First-principles data

At the hybrid DFT (HSE06) level, YbHAt in P4/nmm shows a calculated energy band gap of 2.20 eV.

According to hybrid DFT (HSE06), Fr2KCmF6 in I4/m has a calculated energy band gap of 5.65 eV.

According to hybrid DFT (HSE06), thallium cerium manganese selenide (Tl3CeMn2Se6) in C2/m has a calculated energy band gap of 0.00 eV.

According to hybrid DFT (HSE06), yttrium manganese chromium oxide (Y2MnCrO6) in P2_1/c has a calculated energy band gap of 2.70 eV.

At the DFT (r2SCAN) level, intermetallic Ti3V13 in Amm2 shows a calculated energy band gap of 0.00 eV.

According to GW (G0W0@r²SCAN), half-Heusler TiRhBi has a calculated energy band gap of 1.03 eV.

At the DFT (r2SCAN) level, intermetallic Ba2Zn6GaAl in C2/m shows a calculated energy band gap of 0.00 eV.

According to hybrid DFT (HSE06), CaAu2GeSe2S2 in C2 has a calculated energy band gap of 1.71 eV.

According to hybrid DFT (HSE06), MnHf(SO4)3 in R3c has a calculated energy band gap of 5.53 eV.

At the DFT (r2SCAN) level, intermetallic Na2BaCd2Sn2 in R-3m shows a calculated energy band gap of 0.00 eV.

At the r²SCAN+rVV10 level, palladium vanadium telluride (Pd3VTe4) in R3m shows a calculated energy band gap of 0.00 eV.

According to r²SCAN+rVV10, C27H29NO6S in P1 has a calculated energy band gap of 3.37 eV.